{"formula": "amorphous N38H30B17Si15 at 1.950 g/cm³", "xc": "r2SCAN+rVV10", "remark": "a learned potential made the glass", "harmonic vibrational heat capacity per unit mass at 100 K [kJ/(kg K)]": 0.254, "harmonic vibrational heat capacity per unit mass at 150 K [kJ/(kg K)]": 0.433, "harmonic vibrational heat capacity per unit mass at 200 K [kJ/(kg K)]": 0.609, "harmonic vibrational heat capacity per unit mass at 250 K [kJ/(kg K)]": 0.775, "harmonic vibrational heat capacity per unit mass at 300 K [kJ/(kg K)]": 0.926, "harmonic vibrational heat capacity per unit mass at 400 K [kJ/(kg K)]": 1.18}
{"formula": "non-crystalline HZO (Zr:Hf = 53:47)", "xc": "r2SCAN+rVV10", "remark": "a learned potential made the glass", "harmonic vibrational heat capacity per unit mass at 100 K [kJ/(kg K)]": 0.138, "harmonic vibrational heat capacity per unit mass at 150 K [kJ/(kg K)]": 0.212, "harmonic vibrational heat capacity per unit mass at 200 K [kJ/(kg K)]": 0.271, "harmonic vibrational heat capacity per unit mass at 250 K [kJ/(kg K)]": 0.314, "harmonic vibrational heat capacity per unit mass at 300 K [kJ/(kg K)]": 0.345, "harmonic vibrational heat capacity per unit mass at 400 K [kJ/(kg K)]": 0.385}